Computed values

According to r2SCAN+rVV10, the reaction AsH2C(CH3)3(g) → AsHC(CH3)3* + H* (dissociative adsorption) at the two atoms of one dimer (bare Si and bare Si) on (001)-oriented Si with an otherwise Cl-saturated 2×1 surface reconstruction (2.36 nm² supercell) (remark: its k-points omit Γ, so the gap may be too wide) has a highest occupied orbital energy E_HOMO of the unreacted slab (vacuum level at zero) of -6.06 eV and a vacuum-aligned lowest empty level of the slab before the surface reaction of -4.90 eV.
At the r2SCAN+rVV10 level, 1.3 nm⁻² HCl adsorbed on β-Si₃N₄(0001) with 6.0 nm⁻² NH₂ and 6.0 nm⁻² NH (1.50 nm² surface cell) shows a slab VBM vs. vacuum of -5.95 eV and a lowest unoccupied state of the slab, referenced to the vacuum level of -1.42 eV.
At the r2SCAN+rVV10 level, an inhibitor layer of methanethiol (bound by MeSH + OH* → CH3S* + H2O) on amorphous HfO₂ film surface with an areal OH density of 6.7/nm² (1.19 nm² slab cell, inhibitor loading 0.8 molecules/nm²) (remark: one patch of a glass that a learned potential made) shows a HOMO level of the slab relative to vacuum of -5.84 eV and a vacuum-referenced conduction band minimum (CBM) of the slab of -1.53 eV.
At the r2SCAN+rVV10 level, the etch step (*O)3SiF + H2O(g) → (*O)2SiF(OH) + *OH (H2O breaking the Si-O back bond) on a-SiO₂ slab carrying 1.4 free OH per nm² of surface (Si site with initial bond lengths Si-F 1.58 Å and Si-O 1.62, 1.64, 1.66 Å, breaking the 1.66 Å bond, 1.45 nm² cell) (remark: one patch of a glass that a learned potential made; one site of one small amorphous model; the surface is metastable, as it has a lower form) shows a slab valence band maximum (VBM) including surface states, relative to vacuum, before reaction of -8.06 eV, a LUMO level of the slab before the etch step (E_vac = 0) of -2.29 eV and a change in surface-normal dipole per cell at the TS vs. the pre-reaction surface (outward positive) of 0.15 e Å.
According to r2SCAN+rVV10, HBr-modified α-Al₂O₃(0001) (0.7 molecules/nm² adsorbed on the bare surface) (1.37 nm² surface cell) has a slab VBM vs. vacuum of -6.94 eV and a lowest unoccupied state of the slab, referenced to the vacuum level of -1.93 eV.
According to r2SCAN+rVV10, an O-decorated MoS₂ single layer, 0.7 O adatoms per nm² (1.40 nm² surface cell) has a slab VBM vs. vacuum of -6.45 eV and a lowest unoccupied state of the slab, referenced to the vacuum level of -4.68 eV.
At the r2SCAN+rVV10 level, the etch step (*Ge)2(*GeH)GeH + H2O(g) → (*Ge)2GeH(OH) + *GeH2 (H2O breaking the Ge-Ge dimer bond) on germanium (100) surface in the 2×1 reconstruction with one hydrogen atom at each end of every dimer (1.28 nm² surface cell) (remark: its k-points omit Γ, so the gap may be too wide) shows a slab valence band maximum (VBM) including surface states, relative to vacuum, before reaction of -4.92 eV and a LUMO level of the slab before the etch step (E_vac = 0) of -3.54 eV.
According to HSE06//r2SCAN+rVV10, Si₀.₅Ge₀.₅(100)-(2×1), with one H on each dimer atom, after replacing 1.6 H per nm² by Cl (1.23 nm² surface cell) (remark: one random arrangement of the alloy; r2SCAN+rVV10 missed its lab check on level shifts) has a slab VBM vs. vacuum of -5.63 eV and a lowest unoccupied state of the slab, referenced to the vacuum level of -3.81 eV.
According to r2SCAN+rVV10, the etch step CHF3(g) → CF2 (near the surface, with no covalent bond to it) + F (on 1 Ga) + H (on 1 N) (CHF3 breaking its C-F bond) on bare (101̄0) surface of GaN (0.99 nm² surface cell) has a slab valence band maximum (VBM) including surface states, relative to vacuum, before reaction of -5.88 eV, a LUMO level of the slab before the etch step (E_vac = 0) of -3.96 eV and a change in surface-normal dipole per cell at the TS vs. the pre-reaction surface (outward positive) of -0.15 e Å.
At the r2SCAN+rVV10 level, the etch step COF2(g) → COF (on 1 O and 1 Ti) + F (on 1 Ti) (COF2 breaking its C-F bond) on pristine (101) facet of anatase TiO₂ (1.16 nm² surface cell) shows a slab valence band maximum (VBM) including surface states, relative to vacuum, before reaction of -7.85 eV, a LUMO level of the slab before the etch step (E_vac = 0) of -4.97 eV and a shift in the cell's outward dipole moment in the adsorbed-product state, referenced to the surface before the step of -0.25 e Å.